DFT results

r2SCAN+rVV10 gives the NbIr(101) [P4/mmm]/CaO(100) [Fm-3m] interface a shortest interatomic distance across the interface of 2.05 angstrom and an interface dipole of 2.50 eV.
r2SCAN+rVV10 predicts that the SrF2(111) [Fm-3m]/SrZrO3(100) [Pm-3m] interface, coincidence cell 3 has a work of separation of 0.746 J m⁻², a shortest interatomic distance across the interface of 2.16 angstrom and an interface dipole of 0.0320 eV.
r2SCAN+rVV10 predicts that SnSe2 on TeO2 has a binding energy Eb of 13.6 meV/Å², an interlayer separation of 3.14 angstrom and an interface dipole of 0.0521 eV.
r2SCAN+rVV10 gives Pnnm PtGe2(101) on Fd-3m C(110), fit 2 a shortest interatomic distance across the interface of 1.98 angstrom.